r2SCAN run on amorphous Ga-Zn oxide (Ga:Zn = 1:5), O atom (bonded to 4 Zn; 3.08 Å from the defect) at an O vacancy holding two H (charge +2; as one H on metal and a hydroxyl; the missing O was bonded to 1 Ga and 3 Zn; nearest metals Ga at 1.7 Å, Zn at 2.1 Å, Zn at 2.1 Å, Zn at 2.3 Å and Zn at 3.4 Å) (remark: not checked against measurements; a learned potential made the glass; without the cell's charged background, about 0.2 eV higher per unit of positive charge; with the core hole its sign may differ) finished: O 1s binding energy shift in the initial-state approximation, relative to the O mean in the pristine film = 0.46 eV, initial-state ΔBE(O 1s) vs. the same atom without the defect = 0.09 eV
r2SCAN run on amorphous In-Zn oxide (In:Zn = 2:1), O atom (bonded to 3 In; 2.58 Å from the defect) at an O vacancy holding one H (charge +1; as H on metal; the missing O was bonded to 4 In; nearest metals In at 1.9 Å, In at 2.1 Å, In at 2.4 Å, In at 2.6 Å and In at 3.3 Å) (remark: not checked against measurements; a learned potential made the glass; without the cell's charged background, about 0.2 eV higher per unit of positive charge; with the core hole its sign may differ) finished: O 1s binding energy shift in the initial-state approximation, relative to the O mean in the pristine film = -0.46 eV, initial-state ΔBE(O 1s) vs. the same atom without the defect = 0.17 eV
r2SCAN run on amorphous Ga-Zn oxide (Ga:Zn = 1:2), O atom (bonded to 1 Ga and 2 Zn; 3.85 Å from the defect) at an O vacancy holding one H (charge -1; as H on metal; the missing O was bonded to 1 Ga and 3 Zn; nearest metals Zn at 1.8 Å, Zn at 1.9 Å, Ga at 2.3 Å, Zn at 2.4 Å and Zn at 3.3 Å) (remark: not checked against measurements; a learned potential made the glass; metals trap two of the electrons, and in HSE06 such forms are almost never as stable as charge +1; includes a lasting rearrangement of the glass; without the cell's charged background, about 0.2 eV higher per unit of positive charge; with the core hole its sign may differ) finished: O 1s binding energy shift in the initial-state approximation, relative to the O mean in the pristine film = -0.60 eV, initial-state ΔBE(O 1s) vs. the same atom without the defect = 0.02 eV
r2SCAN run on In-Ga-Zn oxide (amorphous, 2:3:1 metal atomic ratio), O atom (bonded to 2 Ga and 1 Zn; 3.32 Å from the defect) at an O vacancy holding one H (charge +1; as H on metal; the missing O was bonded to 1 In, 2 Ga and 1 Zn; nearest metals Ga at 1.8 Å, Zn at 2.2 Å, In at 2.4 Å, Ga at 3.1 Å and Zn at 3.5 Å) (remark: not checked against measurements; a learned potential made the glass; includes a lasting rearrangement of the glass; without the cell's charged background, about 0.2 eV higher per unit of positive charge; with the core hole its sign may differ) finished: O 1s binding energy shift in the initial-state approximation, relative to the O mean in the pristine film = 0.32 eV, initial-state ΔBE(O 1s) vs. the same atom without the defect = 0.22 eV
r2SCAN run on non-crystalline InGaZnO4 formed by cooling at 270 kelvin per picosecond, O atom (of a hydroxyl; neighbours In at 2.15 Å (which has 5 O), Zn at 2.30 Å (5 O), In at 2.42 Å (5 O); H at 0.974 Å; 0.97 Å from the defect) at interstitial H (charge +1; as a hydroxyl; nearest metals Zn at 2.6 Å, In at 2.6 Å, In at 2.7 Å, Zn at 2.9 Å and Ga at 3.2 Å) (remark: not checked against measurements; a learned potential made the glass; includes a lasting rearrangement of the glass; without the cell's charged background, about 0.2 eV higher per unit of positive charge; with the core hole its sign may differ) finished: O 1s binding energy shift in the initial-state approximation, relative to the O mean in the pristine film = 0.56 eV, initial-state ΔBE(O 1s) vs. the same atom without the defect = 0.75 eV
r2SCAN run on amorphous form of Ga2O3, O atom (bonded to 3 Ga; 2.56 Å from the defect) at an O vacancy (charge 0; the missing O was bonded to 3 Ga; nearest metals Ga at 1.7 Å, Ga at 1.7 Å, Ga at 2.1 Å, Ga at 3.1 Å and Ga at 3.2 Å) (remark: not checked against measurements; a learned potential made the glass; with the core hole its sign may differ) finished: O 1s binding energy shift in the initial-state approximation, relative to the O mean in the pristine film = -0.34 eV, initial-state ΔBE(O 1s) vs. the same atom without the defect = 0.37 eV
r2SCAN run on In-Ga-Zn oxide (amorphous, 3:2:1 metal atomic ratio), O atom (neighbours Ga at 1.81 Å (which has 4 O), In at 2.07 Å (5 O), In at 2.13 Å (6 O); 3.73 Å from the defect) at an O vacancy (charge 0; the missing O was bonded to 2 In, 1 Ga and 1 Zn; nearest metals Ga at 1.5 Å, In at 2.1 Å, In at 2.6 Å, Zn at 2.9 Å and Zn at 3.0 Å) (remark: not checked against measurements; a learned potential made the glass; with the core hole its sign may differ) finished: O 1s binding energy shift in the initial-state approximation, relative to the O mean in the pristine film = -0.27 eV, initial-state ΔBE(O 1s) vs. the same atom without the defect = -0.42 eV
r2SCAN run on In-Ga-Zn oxide (amorphous, 1:1:4 metal atomic ratio), O atom (bonded to 1 In and 3 Zn; 3.47 Å from the defect) at an O vacancy with one H 4.2 Å away (charge -1; as H on metal; the missing O was bonded to 1 In and 3 Zn; the metals nearest to the vacant site are Ga at 1.5 Å, In at 1.8 Å, Zn at 2.5 Å, Zn at 2.6 Å and Zn at 3.3 Å) (remark: not checked against measurements; a learned potential made the glass; metals trap two of the electrons, and in HSE06 such forms are almost never as stable as charge +1; without the cell's charged background, about 0.2 eV higher per unit of positive charge; with the core hole its sign may differ) finished: O 1s binding energy shift in the initial-state approximation, relative to the O mean in the pristine film = -0.11 eV, initial-state ΔBE(O 1s) vs. the same atom without the defect = 0.10 eV
r2SCAN run on amorphous indium-gallium oxide (1:1 In:Ga), O atom (bonded to 3 Ga; to 1 In and 3 Ga without the defect; 3.03 Å from the defect) at an O vacancy holding one H (charge +1; as H on metal; the missing O was bonded to 3 In and 1 Ga; nearest metals In at 2.5 Å, In at 2.5 Å, In at 2.7 Å, Ga at 2.7 Å and In at 3.0 Å) (remark: not checked against measurements; a learned potential made the glass; includes a lasting rearrangement of the glass; without the cell's charged background, about 0.2 eV higher per unit of positive charge; with the core hole its sign may differ) finished: O 1s binding energy shift in the initial-state approximation, relative to the O mean in the pristine film = 0.04 eV, initial-state ΔBE(O 1s) vs. the same atom without the defect = -0.40 eV
r2SCAN run on amorphous indium-zinc oxide (5:1 In:Zn), O atom (bonded to 1 In and 3 Zn; 3.67 Å from the defect) at interstitial H (charge -1; as H on metal; nearest metals In at 1.9 Å, In at 2.0 Å, In at 2.9 Å, Zn at 3.1 Å and Zn at 3.4 Å) (remark: not checked against measurements; a learned potential made the glass; usually not the lowest form at this charge; without the cell's charged background, about 0.2 eV higher per unit of positive charge; with the core hole its sign may differ) finished: O 1s binding energy shift in the initial-state approximation, relative to the O mean in the pristine film = 0.05 eV, initial-state ΔBE(O 1s) vs. the same atom without the defect = -0.04 eV
r2SCAN run on In-Ga-Zn oxide (amorphous, 1:4:1 metal atomic ratio), O atom (bonded to 2 Ga and 1 Zn; to 2 Ga and 2 Zn without the defect; 3.24 Å from the defect) at interstitial H (charge -1; as a hydroxyl; nearest metals Zn at 2.7 Å, In at 2.7 Å, In at 3.1 Å, Zn at 3.2 Å and Ga at 3.3 Å) (remark: not checked against measurements; a learned potential made the glass; metals trap two of the electrons, and in HSE06 such forms are almost never as stable as charge +1; without the cell's charged background, about 0.2 eV higher per unit of positive charge; with the core hole its sign may differ) finished: O 1s binding energy shift in the initial-state approximation, relative to the O mean in the pristine film = 0.09 eV, initial-state ΔBE(O 1s) vs. the same atom without the defect = -0.28 eV
r2SCAN run on In-Ga-Zn oxide (amorphous, 10:1:1 metal atomic ratio), O atom (bonded to 2 In and 1 Ga; 2.61 Å from the defect) at interstitial H (charge -1; as H on metal; nearest metals In at 1.8 Å, Zn at 2.2 Å, In at 2.8 Å, In at 3.2 Å and In at 3.2 Å) (remark: not checked against measurements; a learned potential made the glass; usually not the lowest form at this charge; includes a lasting rearrangement of the glass; without the cell's charged background, about 0.2 eV higher per unit of positive charge; with the core hole its sign may differ) finished: O 1s binding energy shift in the initial-state approximation, relative to the O mean in the pristine film = -0.47 eV, initial-state ΔBE(O 1s) vs. the same atom without the defect = -0.36 eV
r2SCAN run on amorphous indium-gallium oxide (3:1 In:Ga), O atom (bonded to 3 In; 3.38 Å from the defect) at an O vacancy holding two H (charge +2; as one H on metal and a hydroxyl; the missing O was bonded to 2 In and 2 Ga; nearest metals Ga at 1.8 Å, In at 2.4 Å, Ga at 2.4 Å, In at 2.4 Å and Ga at 3.4 Å) (remark: not checked against measurements; a learned potential made the glass; without the cell's charged background, about 0.2 eV higher per unit of positive charge; with the core hole its sign may differ) finished: O 1s binding energy shift in the initial-state approximation, relative to the O mean in the pristine film = 0.17 eV, initial-state ΔBE(O 1s) vs. the same atom without the defect = 0.11 eV
r2SCAN run on amorphous indium-zinc oxide (1:5 In:Zn), O atom (neighbours Zn at 1.88 Å (which has 3 O), Zn at 1.90 Å (4 O), Zn at 1.92 Å (4 O); 3.35 Å from the defect) at an O vacancy (charge 0; the missing O was bonded to 4 Zn; nearest metals Zn at 1.6 Å, Zn at 1.7 Å, Zn at 1.8 Å, Zn at 2.0 Å and Zn at 3.4 Å) (remark: not checked against measurements; a learned potential made the glass; with the core hole its sign may differ) finished: O 1s binding energy shift in the initial-state approximation, relative to the O mean in the pristine film = -0.47 eV, initial-state ΔBE(O 1s) vs. the same atom without the defect = -0.67 eV
r2SCAN run on amorphous indium-gallium oxide (2:1 In:Ga), O atom (bonded to 2 In and 1 Ga; 3.47 Å from the defect) at interstitial H (charge -1; as a hydroxyl; nearest metals In at 2.1 Å, In at 2.4 Å, In at 2.4 Å, In at 2.7 Å and In at 2.8 Å) (remark: not checked against measurements; a learned potential made the glass; the structure isn't a minimum in HSE06; it may ionize in a larger cell; metals trap two of the electrons, and in HSE06 such forms are almost never as stable as charge +1; without the cell's charged background, about 0.2 eV higher per unit of positive charge; with the core hole its sign may differ) finished: O 1s binding energy shift in the initial-state approximation, relative to the O mean in the pristine film = -0.91 eV, initial-state ΔBE(O 1s) vs. the same atom without the defect = -0.71 eV
r2SCAN run on amorphous In-Ga-Zn oxide (In:Ga:Zn = 5:1:6), O atom (bonded to 1 In and 2 Zn; 3.46 Å from the defect) at an O vacancy with one H 2.7 Å away (charge -1; as H on metal; the missing O was bonded to 2 In and 2 Zn; the metals nearest to the vacant site are In at 1.7 Å, Zn at 1.9 Å, In at 2.0 Å, Zn at 2.7 Å and Ga at 3.6 Å) (remark: not checked against measurements; a learned potential made the glass; it may ionize in a larger cell; metals trap two of the electrons, and in HSE06 such forms are almost never as stable as charge +1; without the cell's charged background, about 0.2 eV higher per unit of positive charge; with the core hole its sign may differ) finished: O 1s binding energy shift in the initial-state approximation, relative to the O mean in the pristine film = -0.57 eV, initial-state ΔBE(O 1s) vs. the same atom without the defect = -0.13 eV
r2SCAN run on In-Ga-Zn oxide (amorphous, 4:1:1 metal atomic ratio), O atom (bonded to 2 In and 1 Zn; 2.39 Å from the defect) at an O vacancy holding one H (charge -1; as H on metal; the missing O was bonded to 4 In; nearest metals In at 1.8 Å, In at 2.1 Å, In at 2.5 Å, In at 2.5 Å and Ga at 3.4 Å) (remark: not checked against measurements; a learned potential made the glass; it may ionize in a larger cell; metals trap two of the electrons, and in HSE06 such forms are almost never as stable as charge +1; without the cell's charged background, about 0.2 eV higher per unit of positive charge; with the core hole its sign may differ) finished: O 1s binding energy shift in the initial-state approximation, relative to the O mean in the pristine film = -0.63 eV, initial-state ΔBE(O 1s) vs. the same atom without the defect = -0.28 eV
r2SCAN run on In-Ga-Zn oxide (amorphous, 1:2:1 metal atomic ratio), O atom (bonded to 3 In and 1 Ga; 3.51 Å from the defect) at interstitial H (charge -1; as a hydroxyl; nearest metals Zn at 2.5 Å, Ga at 2.5 Å, Ga at 2.6 Å, Zn at 2.9 Å and Ga at 3.1 Å) (remark: not checked against measurements; a learned potential made the glass; it may ionize in a larger cell; metals trap two of the electrons, and in HSE06 such forms are almost never as stable as charge +1; includes a lasting rearrangement of the glass; without the cell's charged background, about 0.2 eV higher per unit of positive charge; with the core hole its sign may differ) finished: O 1s binding energy shift in the initial-state approximation, relative to the O mean in the pristine film = -0.19 eV, initial-state ΔBE(O 1s) vs. the same atom without the defect = -0.20 eV
r2SCAN run on amorphous indium-zinc oxide (1:2 In:Zn), O atom (of a hydroxyl; neighbours Zn at 2.07 Å (which has 4 O), Zn at 2.09 Å (4 O), Zn at 2.20 Å (4 O); H at 0.976 Å; 0.98 Å from the defect) at interstitial H (charge -1; as a hydroxyl; nearest metals Zn at 2.5 Å, Zn at 2.6 Å, Zn at 2.6 Å, In at 2.7 Å and In at 2.7 Å) (remark: not checked against measurements; a learned potential made the glass; it may ionize in a larger cell; metals trap two of the electrons, and in HSE06 such forms are almost never as stable as charge +1; includes a lasting rearrangement of the glass; without the cell's charged background, about 0.2 eV higher per unit of positive charge; with the core hole its sign may differ) finished: O 1s binding energy shift in the initial-state approximation, relative to the O mean in the pristine film = 0.87 eV, initial-state ΔBE(O 1s) vs. the same atom without the defect = 1.13 eV
r2SCAN run on In-Ga-Zn oxide (amorphous, 3:1:1 metal atomic ratio), O atom (bonded to 3 In; 3.37 Å from the defect) at interstitial H (charge -1; as H on metal; nearest metals Zn at 1.6 Å, In at 1.9 Å, In at 2.3 Å, Zn at 3.0 Å and Zn at 3.5 Å) (remark: not checked against measurements; a learned potential made the glass; usually not the lowest form at this charge; without the cell's charged background, about 0.2 eV higher per unit of positive charge; with the core hole its sign may differ) finished: O 1s binding energy shift in the initial-state approximation, relative to the O mean in the pristine film = -0.59 eV, initial-state ΔBE(O 1s) vs. the same atom without the defect = -0.01 eV
r2SCAN run on amorphous gallium-zinc oxide (5:1 Ga:Zn), O atom (bonded to 2 Ga and 2 Zn; 2.63 Å from the defect) at an O vacancy with one H 2.4 Å away (charge -1; as H on metal; the missing O was bonded to 2 Ga and 1 Zn; the metals nearest to the vacant site are Ga at 1.5 Å, Zn at 1.7 Å, Ga at 2.1 Å, Ga at 2.6 Å and Ga at 2.9 Å) (remark: not checked against measurements; a learned potential made the glass; metals trap two of the electrons; without the cell's charged background, about 0.2 eV higher per unit of positive charge; with the core hole its sign may differ) finished: O 1s binding energy shift in the initial-state approximation, relative to the O mean in the pristine film = -0.31 eV, initial-state ΔBE(O 1s) vs. the same atom without the defect = 0.29 eV
r2SCAN run on amorphous gallium-zinc oxide (2:1 Ga:Zn), O atom (bonded to 3 Ga; 2.28 Å from the defect) at an O vacancy (charge +2; the missing O was bonded to 2 Ga and 2 Zn; nearest metals Ga at 2.1 Å, Zn at 2.2 Å, Ga at 2.4 Å, Ga at 3.5 Å and Zn at 3.5 Å) (remark: not checked against measurements; a learned potential made the glass; includes a lasting rearrangement of the glass; without the cell's charged background, about 0.2 eV higher per unit of positive charge; with the core hole its sign may differ) finished: O 1s binding energy shift in the initial-state approximation, relative to the O mean in the pristine film = 0.21 eV, initial-state ΔBE(O 1s) vs. the same atom without the defect = 0.83 eV
r2SCAN run on amorphous indium-gallium oxide (1:2 In:Ga), O atom (bonded to 1 In and 2 Ga; 2.22 Å from the defect) at an O vacancy holding one H (charge -1; as H on metal; the missing O was bonded to 2 In and 2 Ga; nearest metals In at 1.8 Å, Ga at 2.0 Å, In at 2.1 Å, Ga at 2.5 Å and Ga at 3.7 Å) (remark: not checked against measurements; a learned potential made the glass; metals trap two of the electrons, and in HSE06 such forms are almost never as stable as charge +1; without the cell's charged background, about 0.2 eV higher per unit of positive charge; with the core hole its sign may differ) finished: O 1s binding energy shift in the initial-state approximation, relative to the O mean in the pristine film = -0.12 eV, initial-state ΔBE(O 1s) vs. the same atom without the defect = -0.09 eV
r2SCAN run on amorphous indium-gallium oxide (1:5 In:Ga), O atom (bonded to 1 In and 2 Ga; 3.51 Å from the defect) at an O vacancy (charge +2; the missing O was bonded to 3 Ga; nearest metals Ga at 1.7 Å, Ga at 2.1 Å, Ga at 2.2 Å, Ga at 2.5 Å and Ga at 3.3 Å) (remark: not checked against measurements; a learned potential made the glass; without the cell's charged background, about 0.2 eV higher per unit of positive charge; with the core hole its sign may differ) finished: O 1s binding energy shift in the initial-state approximation, relative to the O mean in the pristine film = -0.44 eV, initial-state ΔBE(O 1s) vs. the same atom without the defect = -0.09 eV
r2SCAN run on In-Ga-Zn oxide (amorphous, 1:3:2 metal atomic ratio), O atom (bonded to 2 Ga and 1 Zn; 3.82 Å from the defect) at an O vacancy (charge 0; the missing O was bonded to 1 In, 2 Ga and 1 Zn; nearest metals In at 1.6 Å, Ga at 2.0 Å, Zn at 2.1 Å, Ga at 2.2 Å and Zn at 3.6 Å) (remark: not checked against measurements; a learned potential made the glass; with the core hole its sign may differ) finished: O 1s binding energy shift in the initial-state approximation, relative to the O mean in the pristine film = -0.25 eV, initial-state ΔBE(O 1s) vs. the same atom without the defect = 0.05 eV
r2SCAN run on amorphous In-Ga-Zn oxide (In:Ga:Zn = 1:3:6), O atom (bonded to 1 Ga and 2 Zn; 2.62 Å from the defect) at an O vacancy with one H 4.2 Å away (charge -1; as H on metal; the missing O was bonded to 1 Ga and 3 Zn; the metals nearest to the vacant site are Zn at 1.4 Å, Zn at 1.4 Å, Zn at 1.6 Å, Zn at 3.4 Å and Zn at 3.4 Å) (remark: not checked against measurements; a learned potential made the glass; metals trap two of the electrons, and in HSE06 such forms are almost never as stable as charge +1; without the cell's charged background, about 0.2 eV higher per unit of positive charge; with the core hole its sign may differ) finished: O 1s binding energy shift in the initial-state approximation, relative to the O mean in the pristine film = -0.25 eV, initial-state ΔBE(O 1s) vs. the same atom without the defect = -0.17 eV
r2SCAN run on In-Ga-Zn oxide (amorphous, 1:1:2 metal atomic ratio), O atom (bonded to 2 Ga and 1 Zn; 2.63 Å from the defect) (the lower in shift of 2 such) at an O vacancy with one H 3.7 Å away (charge -1; as H on metal; the missing O was bonded to 2 Ga and 1 Zn; the metals nearest to the vacant site are Zn at 1.4 Å, In at 1.9 Å, Zn at 2.3 Å, Ga at 3.0 Å and Zn at 3.3 Å) (remark: not checked against measurements; a learned potential made the glass; metals trap two of the electrons, and in HSE06 such forms are almost never as stable as charge +1; without the cell's charged background, about 0.2 eV higher per unit of positive charge; with the core hole its sign may differ) finished: O 1s binding energy shift in the initial-state approximation, relative to the O mean in the pristine film = 0.17 eV, initial-state ΔBE(O 1s) vs. the same atom without the defect = -0.24 eV
r2SCAN run on amorphous Ga-Zn oxide (Ga:Zn = 1:1), O atom (bonded to 3 Ga; 2.49 Å from the defect) at an O vacancy with one H 2.4 Å away (charge -1; as H on metal; the missing O was bonded to 1 Ga and 2 Zn; the metals nearest to the vacant site are Ga at 1.4 Å, Zn at 1.6 Å, Zn at 1.7 Å, Ga at 3.3 Å and Ga at 3.4 Å) (remark: not checked against measurements; a learned potential made the glass; metals trap two of the electrons; without the cell's charged background, about 0.2 eV higher per unit of positive charge; with the core hole its sign may differ) finished: O 1s binding energy shift in the initial-state approximation, relative to the O mean in the pristine film = 0.21 eV, initial-state ΔBE(O 1s) vs. the same atom without the defect = -0.57 eV
r2SCAN run on amorphous In-Ga-Zn oxide (In:Ga:Zn = 2:1:1), O atom (bonded to 1 In, 1 Ga and 2 Zn; 2.90 Å from the defect) at interstitial H (charge -1; as H on metal; nearest metals In at 1.8 Å, In at 1.9 Å, Zn at 2.7 Å, Zn at 3.0 Å and In at 3.2 Å) (remark: not checked against measurements; a learned potential made the glass; usually not the lowest form at this charge; without the cell's charged background, about 0.2 eV higher per unit of positive charge; with the core hole its sign may differ) finished: O 1s binding energy shift in the initial-state approximation, relative to the O mean in the pristine film = -0.24 eV, initial-state ΔBE(O 1s) vs. the same atom without the defect = 0.04 eV
r2SCAN run on amorphous In-Ga-Zn oxide (In:Ga:Zn = 2:1:3), O atom (bonded to 2 In and 2 Zn; 3.63 Å from the defect) at interstitial H (charge +1; as a hydroxyl; nearest metals In at 2.6 Å, Ga at 2.6 Å, In at 2.7 Å, In at 3.1 Å and In at 3.2 Å) (remark: not checked against measurements; a learned potential made the glass; includes a lasting rearrangement of the glass; without the cell's charged background, about 0.2 eV higher per unit of positive charge; with the core hole its sign may differ) finished: O 1s binding energy shift in the initial-state approximation, relative to the O mean in the pristine film = 0.11 eV, initial-state ΔBE(O 1s) vs. the same atom without the defect = 0.01 eV
r2SCAN run on amorphous indium-zinc oxide (1:3 In:Zn), O atom (bonded to 4 Zn; 2.96 Å from the defect) at interstitial H (charge +1; as a hydroxyl; nearest metals Zn at 2.3 Å, Zn at 2.5 Å, In at 2.8 Å, In at 2.8 Å and In at 3.0 Å) (remark: not checked against measurements; a learned potential made the glass; includes a lasting rearrangement of the glass; without the cell's charged background, about 0.2 eV higher per unit of positive charge; with the core hole its sign may differ) finished: O 1s binding energy shift in the initial-state approximation, relative to the O mean in the pristine film = -0.18 eV, initial-state ΔBE(O 1s) vs. the same atom without the defect = -0.06 eV